DFT results

Task: estimate the r2SCAN result for S substituting for Ni at the Σ5 (310)[001] symmetric tilt grain boundary in fluorite NiSi2 (on the most open Ni site of the GB, 1 solute/0.92 nm²) (remark: not checked against measurements; the solute relaxes over 1 Å off that site).
Answer: segregation energy from substitutional solution in the NiSi2 bulk (negative when the solute is bound) -2.62 eV

Q: What does RPBE give for Cl substituting for Ni at the metastable form of the coincidence interface of Si-terminated NiSi2(111) with N-terminated TiN(111) (one solute per 0.88 nm² of interface, lattice-matched at 7:12 surface cells with a 10.9° twist, mismatch strain of -2.8% and -2.8% taken up by TiN) (remark: not checked against measurements; an idealized interface, with no sites tried inside the TiN; the clean interface may be only metastable; the solute relaxes over 1 Å off that site)?
A: The minimum segregation energy over all sites, relative to a substitutional site in bulk NiSi2 (negative if bound) is -3.80 eV.